Q: What does CCSD(T)//ωB97X-D3(BJ) give for Fe(O₂CH)(g) + e⁻ → Fe(g) + O₂CH⁻(g) (remark: not checked against measurements; a ground state's spin is unsure)?
A: The thermodynamic threshold energy at 0 K is 0.36 eV.

Task: estimate the PBE0-D3(BJ)//ωB97X-D3(BJ) result for the gas-phase dissociative ionization e⁻ + CHF2CF2 → CHF2CF⁺ + F + 2 e⁻ (parent molecule: 1,1,2,2-tetrafluoroethyl radical) (remark: not checked against measurements).
Answer: thermodynamic threshold energy at 0 K 14.79 eV

Q: What does CCSD(T)//ωB97X-D3(BJ) give for the gas-phase dissociative electron attachment e⁻ + SCl2 → SCl⁻ + Cl (remark: not checked against measurements)?
A: The thermodynamic threshold energy at 0 K is 0.03 eV.

Q: What does r²SCAN-D4//ωB97X-D3(BJ) give for the gas-phase dissociative electron attachment e⁻ + TiCl(OMe)3 → TiCl(OMe)2 + OCH3⁻ (remark: not checked against measurements)?
A: The thermodynamic threshold energy at 0 K is 2.70 eV.

Q: What does PBE0-D3(BJ)//ωB97X-D3(BJ) give for the gas-phase ion-pair formation e⁻ + Cu(acac)(PF3) → Cu(PF3)⁺ + acac⁻ + e⁻ (acac: acetylacetonato) (remark: not checked against measurements)?
A: The thermodynamic threshold energy at 0 K is 8.19 eV.

Q: What does r²SCAN-D4//ωB97X-D3(BJ) give for RhBr₂⁺ formation from gas-phase RhOBr₂ (e⁻ + RhOBr₂ → RhBr₂⁺ + O + 2e⁻) (remark: not checked against measurements; a ground state's spin is unsure)?
A: The thermodynamic threshold energy at 0 K is 13.49 eV.

Task: estimate the ωB97M-V//ωB97X-D3(BJ) result for the gas-phase dissociative electron attachment e⁻ + SiH2MeCl → SiHMeCl⁻ + H (remark: not checked against measurements).
Answer: thermodynamic threshold energy at 0 K 2.25 eV

Q: What does PBE0-D3(BJ)//ωB97X-D3(BJ) give for the gas-phase ion-pair formation e⁻ + ZrCl3(OPh) → ZrCl2(OPh)⁺ + Cl⁻ + e⁻ (remark: not checked against measurements)?
A: The thermodynamic threshold energy at 0 K is 8.51 eV.

Q: What does B2GP-PLYP-D3(BJ)//ωB97X-D3(BJ) give for the gas-phase dissociative electron attachment e⁻ + Nb(NH2)4 → Nb(NH2)3⁻ + NH2 (remark: not checked against measurements; a ground state's spin is unsure)?
A: The thermodynamic threshold energy at 0 K is 3.86 eV.

Task: estimate the B2GP-PLYP-D3(BJ)//ωB97X-D3(BJ) result for dissociative electron attachment to gas-phase GaCl₃(AsH₃) yielding Cl⁻ and GaCl₂(AsH₃) (remark: not checked against measurements).
Answer: thermodynamic threshold energy at 0 K 0.82 eV

Q: What does CCSD(T)//ωB97X-D3(BJ) give for the gas-phase ion-pair formation e⁻ + MgF(OH) → MgF⁺ + OH⁻ + e⁻ (remark: not checked against measurements)?
A: The thermodynamic threshold energy at 0 K is 10.73 eV.

Task: estimate the ωB97M-V//ωB97X-D3(BJ) result for the dissociative (e,2e) ionization of gas-phase BCl₂(AsH₃) to AsH₃⁺ and neutral BCl₂ (remark: not checked against measurements).
Answer: thermodynamic threshold energy at 0 K 10.09 eV